Computed values

DFT-r2SCAN gives SiGeS3Se (P1) (remark: doubtful: it includes the strain energy of another functional's geometry) an excess enthalpy over a mechanical mixture of Cm Si₂S₃Se and Cm Ge₂S₃Se of 5.797 meV per atom.